Calculated properties

With HSE, we obtain for pyrite-type GeN2 a calculated smallest valence-to-conduction band gap at the same k-point of 4.397 eV.
Calculations on GaSbO4 (space group #12) with evGW@r2SCAN yield a calculated smallest valence-to-conduction band gap at the same k-point of 4.579 eV.
Calculations on NaGaCl3Br (space group Cm) with GGA-PBEsol yield a calculated smallest valence-to-conduction band gap at the same k-point of 3.718 eV.
Calculations on V2NaScO7 (space group #5) with r²SCAN yield a calculated smallest valence-to-conduction band gap at the same k-point of 3.531 eV.